Simulation summary

Task: estimate the r2SCAN meta-GGA result for monoclinic Ca2Cu2Si (space group C2/c).
Answer: shortest Cu–Si bond length 2.46 Å and shortest Ca–Cu bond length 2.94 Å

Q: What does r2SCAN+rVV10 give for orthorhombic BaMgBi3 (space group Pbcm)?
A: The computed band gap in the presence of spin-orbit coupling is 0.00 eV.